First-principles data

Task: estimate the HSE06 result for the Au_Si–H complex near the Si(001)/SiO2 interface (z = 3.6 Å into Si, with z = 0 at interface 1) (remark: one site in one model; this method missed its lab check).
Answer: A_iso(29Si) of the atom with the highest spin population, q = +1 -118.2 MHz

Task: estimate the HSE06 result for O on C's site with added H near the interface of nitrided SiO2 on the polar faces of 4H-SiC (4H-SiC (0001) Si-face/SiO2 after nitridation, interface 1, 3.3 Å into the 4H-SiC) (remark: one site in one model; this method missed its lab check).
Answer: A_iso(29Si) of the atom with the highest spin population, q = +2 -321.0 MHz